DFT results

At the PBEsol (partly with r²SCAN force constants) + T-matrix and Boltzmann transport level, interstitial Zn in beta-Ga2O3 (C2/m) (charge +2, no free-carrier scattering, 1e20 defects/cm³, averaged over directions) (remark: the same calculation in r2SCAN missed its lab check on dopants that give free carriers; the defect's scattering is probably a little low) shows a lattice thermal conductivity κL at 300 K with the defect modeled as a massless force-constant perturbation of 12.8 W m⁻¹ K⁻¹.

According to r²SCAN + T-matrix and Boltzmann transport, interstitial Pt in zinc-blende GeSi (F-43m) (ordered model, neutral) (remark: this method missed its lab check; may not be converged in the phonon mesh; the real, disordered material conducts heat much less well; rough, as an atom is too loosely held to be harmonic) has a lattice thermal conductivity at 300 K for a defect concentration of 1 × 10¹⁷ cm⁻³ of 124 W m⁻¹ K⁻¹, a kL (300 K, defect conc. 1e18 cm⁻³) of 109 W m⁻¹ K⁻¹, a lattice thermal conductivity at 300 K for a defect concentration of 1 × 10¹⁹ cm⁻³ of 71.9 W m⁻¹ K⁻¹ and a lattice thermal conductivity at 300 K for a defect concentration of 1 × 10²⁰ cm⁻³ of 27.7 W m⁻¹ K⁻¹.